{"formula": "aqueous [PdCl3(OH)]²⁻", "case": "square planar, singlet", "xc": "B3LYP-D4/C-PCM with no outer waters", "shortest Pd–Cl bond distance [Å]": 2.364, "maximum Pd–Cl bond length [Å]": 2.372, "palladium–hydroxide bond length [Å]": 2.024}